Simulation summary

SbO(AsO4) in P212121 was studied in r²SCAN+rVV10, where its density-of-states mass of the electrons equals 0.43 mₑ, its electron mass in the lightest direction equals 0.40 mₑ, its electron mass in the heaviest direction equals 0.48 mₑ, its electrons' distance to the next band at their edge equals 2.03 eV, its density-of-states mass of the holes equals 12.58 mₑ and its hole mass in the lightest direction equals 2.73 mₑ.

Within r²SCAN+rVV10, LiInSiO4 in Pnma is found to have a density-of-states mass of the electrons of 0.42 mₑ, an electron mass in the lightest direction of 0.38 mₑ, an electron mass in the heaviest direction of 0.51 mₑ, an electrons' distance to the next band at their edge of 1.75 eV, a density-of-states mass of the holes of 8.59 mₑ and a hole mass in the lightest direction of 1.47 mₑ.